First-principles data

Within r2SCAN+rVV10//rev-vdW-DF2, NbI$_{3}$ (P6$_{3}$/mcm, #193) (remark: has imaginary modes; open d shells are described poorly without a U; only collinear orders in a small cell were searched) is found to have a net moment m per formula unit of 0.00 μ_B and a maximum atomic magnetic moment μ$_{max}$ of 1.17 μ_B.

An As atom (in AsH; bonded to H, and to 2 Ru and Al of the surface) of reacted AsH3 (split into AsH (on Al and Ru) and 2 × H (on Ru)) on RuAl(110) (clean surface) (at a coverage of 1.00/nm²) was studied in r2SCAN+rVV10 (remark: other products may be lower), where its bond length d(As-H) equals 1.57 Å, its adsorbate–surface As–Ru bond length equals 2.44 Å, its adsorbate–surface As–Al bond length equals 2.65 Å and its height above the topmost non-hydrogen atom of the adsorbate-free surface equals 2.0 Å.